Calculated properties

La<sub>2</sub>ScInO<sub>6</sub> (space group P2<sub>1</sub>/c), Sn substituting for In, 1 in 4
functional: r2SCAN+rVV10
remark: doubtful: it includes the strain energy of another functional's geometry
substitutional energy: 2.01 eV